Computed values

According to rev-vdW-DF2, the surface dissociation step Ti(NH)Cl3* + * → Ti(NH)Cl2* + Cl* on N/Ti-terminated TiN(100) (remark: this method missed its lab check) has an ETS − EIS, with the adsorbed reactant as initial state of 0.86 eV.
According to RPBE//rev-vdW-DF2, Al(N(CH3)2)2 → Al(N(CH3)2) + N(CH3)2 (all species adsorbed, IrAl(110), Al/Ir termination) has an ETS − EIS, with the adsorbed reactant as initial state of 0.82 eV.